Within hybrid DFT (HSE06), a Sb_Si center in beta-silicon nitride (charge 0, spin 1/2, about Cs symmetry, nucleus: N with 3 Si at 1.75 Å, 2.92 Å from the atom with the most spin) (remark: this charge is never the stable one) is found to have a ¹⁴N principal hyperfine coupling constant (smallest in magnitude) of 5.70 MHz, a ¹⁴N principal hyperfine coupling constant (middle by magnitude) of 5.72 MHz, a largest-magnitude principal value of the ¹⁴N hyperfine tensor of 10.5 MHz and a core-polarization contribution to the ¹⁴N isotropic hyperfine coupling constant of -1.34 MHz.